Calculated properties

SnSi$_{2}$Ge$_{3}$ (I$\bar{4}$m2, #119)
functional: GFN1-xTB (tight binding)
remark: without LO-TO splitting
highest phonon wavenumber at q = 0 (without LO–TO splitting): 341 cm^-1

HfSiO$_{4}$ (hafnium silicate) (P2$_{1}$/m, #11)
functional: GGA-PBEsol
bulk modulus K: 151 GPa